First-principles data

Crystal & Space group & Method & Remark & ΔH$_{mix}$ relative to SnGe$_{3}$ (P3m1) and SnSi$_{3}$ (P3m1) [meV per atom] \\
\hline
SnSi$_{2}$Ge & P3m1, #156 & PW91 & doubtful: it includes the strain energy of another functional's geometry & 20.44 \\